DFT results

1. a-Y₀.₉B₀.₁O₁.₂₉N₀.₁₄–4H-SiC interface: r²SCAN with hybrid band edges (remark: a learned potential made the glass; this method failed a lab check: barrier for electrons) electron barrier 0.101 eV
2. film of IrTe₂ on Si(110): r²SCAN with HSE06 band edges (remark: this method failed its lab check) electron barrier 0.80 eV, hole barrier 0.32 eV
3. P-31m Ta2N(10-10) on Pbca HfO2(010): r²SCAN+rVV10 with HSE06 band edges (remark: this method failed a lab check: a barrier's change between two metals on one substrate) electron barrier 1.93 eV, hole barrier 4.08 eV
4. BaO(001) with a Mo(110) overlayer: r²SCAN+rVV10 with HSE06 band edges electron barrier 0.59 eV
5. Ge substituting for Si at the PtSi(110)/Si(111) interface, 1.3×10¹⁴ atoms/cm²: DFT-HSE06 (remark: an idealized interface; the same calculation in r2SCAN failed its lab check) electron barrier 0.55 eV, hole barrier 0.60 eV
6. YAlO₃(100) with a NiAl(110) overlayer: r²SCAN+rVV10 with HSE06 band edges electron barrier 3.13 eV
7. Zr₂InN(0001) (P6₃/mmc) contact on InGaAs₂(112) (P4̄m2) [zincblende (110)]: r²SCAN+rVV10 with HSE06 band edges (remark: this method failed a lab check: a barrier's change between two metals on one substrate) electron barrier -0.31 eV, hole barrier 0.87 eV
8. ZrN(100) (Fm3̄m) contact on MoS₂(0001) (R3m): r²SCAN+rVV10 with HSE06 band edges (remark: this method failed a lab check: a barrier's change between two metals on one substrate) electron barrier 0.37 eV, hole barrier 1.04 eV
9. B₁₃C₂(0001) (R3̄m) contact on Sr₃P₂O₈(0001) (R3̄m): r²SCAN+rVV10 with HSE06 band edges (remark: this method failed a lab check: a barrier's change between two metals on one substrate) electron barrier 1.80 eV, hole barrier 5.74 eV
10. baddeleyite-type ZrO₂(001) with a NiAl(110) overlayer: r²SCAN+rVV10 with HSE06 band edges electron barrier 1.13 eV
11. amorphous Be0.6Sr0.4O1 on monolayer MoTe2: r²SCAN with hybrid band edges (remark: a learned potential made the glass; this method failed its lab check) electron barrier 3.30 eV, hole barrier 1.53 eV
12. film of Hf₅Si₃ on Si(110), with Ba segregated at the interface: r²SCAN with HSE06 band edges (remark: this method failed its lab check) electron barrier 0.35 eV, hole barrier 0.77 eV
13. Fm-3m Rh(111) on Cmcm BaZnOS(010): r²SCAN+rVV10 with HSE06 band edges (remark: this method failed a lab check: a barrier's change between two metals on one substrate) electron barrier 0.88 eV, hole barrier 2.50 eV
14. HfN(100) (Fm3̄m) contact on CuAlS₂(101) (I4̄2d): r²SCAN+rVV10 with HSE06 band edges (remark: this method failed a lab check: a barrier's change between two metals on one substrate) electron barrier 1.99 eV, hole barrier 1.15 eV
15. PtSi(100) (Pnma) contact on GaP(110) (F4̄3m): r²SCAN+rVV10 with HSE06 band edges (remark: this method failed a lab check: a barrier's change between two metals on one substrate) electron barrier 1.24 eV, hole barrier 0.97 eV
16. film of Ag₃In on AlN(0001): r²SCAN with HSE06 band edges (remark: this method failed its lab check) electron barrier 2.33 eV, hole barrier 3.28 eV
17. Fe(111) (Im3̄m) contact on BaTe(100) (Fm3̄m): r²SCAN+rVV10 with HSE06 band edges (remark: this method failed a lab check: a barrier's change between two metals on one substrate) electron barrier 0.21 eV, hole barrier 1.83 eV
18. MoP₂(111) (Cmc2₁) contact on AgGaS₂(101) (I4̄2d): r²SCAN+rVV10 with HSE06 band edges (remark: this method failed a lab check: a barrier's change between two metals on one substrate) electron barrier 0.97 eV, hole barrier 1.30 eV
19. film of Ti₅Sn₃ on AlGaN₂(0001̄): r²SCAN with HSE06 band edges (remark: this method failed its lab check) electron barrier 1.67 eV, hole barrier 2.52 eV
20. film of Ti₃Pt on Si(110): r²SCAN with HSE06 band edges (remark: this method failed its lab check) electron barrier 0.41 eV, hole barrier 0.71 eV
21. YRh5 on InP(110): r²SCAN with HSE06 band edges (remark: this method failed its lab check) electron barrier 0.34 eV, hole barrier 0.99 eV
22. Fd-3m MgCu2(100) on Fd-3m Si(100): r²SCAN+rVV10 with HSE06 band edges (remark: this method failed a lab check: a barrier's change between two metals on one substrate) electron barrier 0.59 eV, hole barrier 0.53 eV
23. film of Ni₃Sn₄ on Ga₂AsSb(001): r²SCAN with HSE06 band edges (remark: this method failed its lab check) electron barrier 0.17 eV, hole barrier 0.25 eV
24. BeO(112̄0) with a Ni(111) overlayer: r²SCAN+rVV10 with HSE06 band edges electron barrier 5.15 eV